- UPS (P4/nmm, no. 129): r²SCAN+rVV10 bulk elastic modulus 97 GPa
- Mg3RuP2 (Pn-3m, no. 224): PBE ρ 3.75 g/cm3, energy relative to competing phases 333 meV atom⁻¹, cohesion energy 3.29 eV atom⁻¹, N(EF) 0.47 per eV per atom
- α-MoCl3 (C2/m): r2SCAN ρ 3.37 g/cm3, energy relative to competing phases -79 meV atom⁻¹, cohesion energy 3.59 eV atom⁻¹ [lab value: density = 3.74 g/cm³ (α)]
- NaMgCoF5 (Cm, no. 8): PBE maximum on-site magnetic moment 2.40 Bohr magnetons, μ0M 0.00 T, E(lowest non-FM order) − E(FM) -5 meV per magnetic atom
- Sr2MgWO6 (I4/m, no. 87): HSE06 ΔHf -2.80 eV atom⁻¹
- Ag3AsO4 (I-42m): r²SCAN+rVV10 net spin moment 0.00 μB per atom
- K3Cr4F12 (R-3, no. 148), element: Cr: r²SCAN+U+V (U and V by linear response) maximum local magnetic moment (r2SCAN+U+V) 3.17 Bohr magnetons
- WMoCl6 (R32, no. 155): r²SCAN+U+rVV10 ρ 4.18 g/cm3, energy relative to competing phases 41 meV atom⁻¹
- AgSbCl6 (R-3, no. 148): HSE06 calculated smallest direct gap 2.22 eV
- RbTl5S3 (Cm, no. 8): r²SCAN+rVV10 G-modulus 9 GPa, Young's modulus 22 GPa
- VWN2 (P6_3/mmc, no. 194), NSP calculation: r2SCAN ΔHf -0.84 eV atom⁻¹
- BiF5 (Immm, no. 71): r²SCAN+D4 ΔHf -1.92 eV atom⁻¹
- BaGdCuTe2Se (Cmcm, no. 63): r2SCAN net spin moment 0.00 μB per atom
- KGeBr3 (P2_13, no. 198): HSE06 calculated smallest direct gap 3.91 eV
- ReIr (Pmma, no. 51): PBE ΔHf -0.29 eV atom⁻¹
- SbSeI (R-3m): rev-vdW-DF2 area-normalized exfoliation energy 15.9 meV/Å²
- Na2CdSnS4 (I-4, no. 82): r2SCAN cell volume per atom 26.7 Å³ per atom
- LaCu4Mn3O12 (R-3): PBE ρ 6.27 g/cm3, energy relative to competing phases 51 meV atom⁻¹, cohesion energy 4.79 eV atom⁻¹, N(EF) 0.42 per eV per atom
- LiBe2AlS4 (Pmn2_1, no. 31): r2SCAN ion-clamped dielectric constant (r²SCAN) 4.53
- KH2SCl (Pmma, no. 51): r²SCAN+rVV10 ΔHf -0.98 eV atom⁻¹
- CsGdO2 (R-3m): r2SCAN ΔHf -2.81 eV atom⁻¹
- Gd2Cu2Cd (P4/mbm): r2SCAN net spin moment 3.09 μB per atom
- BaGeF6 (R-3m, no. 166): PBE calculated smallest direct gap 5.65 eV
- Ca2Ir2Si (C2/c, no. 15): r2SCAN calculated bandgap energy 0.00 eV
- Ba4Cu3CrO8 (P42/mmc): r²SCAN+U ρ 6.25 g/cm3, energy relative to competing phases 61 meV atom⁻¹
- AlHTe (Fdd2, no. 43): r2SCAN net spin moment 0.00 μB per atom
- Cr2Nb2Si2N7 (P-3m1, no. 164): r2SCAN net spin moment 0.00 μB per atom
- Sr2SiS4 (Ama2, no. 40): r2SCAN ΔHf -1.80 eV atom⁻¹
- PrMg2PdSn (I4/mmm, no. 139): PBEsol logarithmic average phonon frequency ω_log 12.3 meV, λ × mean-squared phonon energy 67 meV²
- HS2O4Cl3 (P-1): r²SCAN+D4 calculated bandgap energy 2.42 eV
- MgMnCl4 (Fdd2, no. 43), element: Mn: PBEsol+U+V average Hubbard interaction ⟨U⟩ by the linear-response (LR) method 5.36 eV, linear-response inter-site V averaged over the ligands 0.14 eV, d-orbital contribution to the valence band maximum from PBEsol+U+V 12 %
- KMn2Ta2N5 (Cmc2_1, no. 36): r²SCAN+rVV10 spin polarisation of the current along its most favourable direction 0.0 %, maximum altermagnetic spin splitting 0.00 eV, average altermagnetic (AM) splitting of opposite-spin bands 0.000 eV, energy of the lowest non-altermagnetic order relative to the lowest altermagnetic order -7.1 meV per magnetic atom